When Zr2Te(100) (space group C2/m) (7.6 Å film) is calculated with r²SCAN+D3(BJ), the DOS near E_F (about ±0.2 eV) is 1.071 states/eV per atom.
We ran TASK on Hf2PdP2 (space group P6_3/mmc) and found that its DOS near E_F (about ±0.2 eV) is 0.164 states/eV per atom.